Simulation summary

Compound, Symmetry, Theory, Cell volume per atom [Å³/atom]
TiSiN2O, Cc, GGA-PBE, 14.4